Computed values

Formula; Space group; Functional; ΔE_mix vs. P3m1 RbTlS and P3m1 KTlS [meV/atom]
RbKTl2S2; Pm; BEEF-vdW; 0.825